{"compound": "Sc2Co2Ni15", "space_group": "R-3m", "method": "DFT-r2SCAN", "electronic density of states at the Fermi level N(EF) [per eV per atom]": 0.96}
{"compound": "Ba3Nb4O12", "space_group": "Im-3m", "method": "DFT-r2SCAN", "electronic density of states at the Fermi level N(EF) [per eV per atom]": 0.20}
{"compound": "Zr3Ni12Ga", "space_group": "P4/mmm", "method": "DFT-r2SCAN", "electronic density of states at the Fermi level N(EF) [per eV per atom]": 0.34}
{"compound": "Y3Al2Ge4", "space_group": "P-1", "method": "DFT-r2SCAN", "electronic density of states at the Fermi level N(EF) [per eV per atom]": 0.39}
{"compound": "Zr2Rh3Pd3", "space_group": "Pmmm", "method": "DFT-r2SCAN", "electronic density of states at the Fermi level N(EF) [per eV per atom]": 0.77}
{"compound": "LiLaGe", "space_group": "P-62m", "method": "DFT-r2SCAN", "electronic density of states at the Fermi level N(EF) [per eV per atom]": 0.017}
{"compound": "Mg14AgSn", "space_group": "P4/mmm", "method": "DFT-r2SCAN", "electronic density of states at the Fermi level N(EF) [per eV per atom]": 0.39}
{"compound": "Y3PdAg2", "space_group": "P4/mmm", "method": "DFT-r2SCAN", "electronic density of states at the Fermi level N(EF) [per eV per atom]": 0.68}